monoclinic AsOF [P21] (P21 before optimization) was studied in rev-vdW-DF2, where its closest interatomic contact involving arsenic equals 1.809 Å.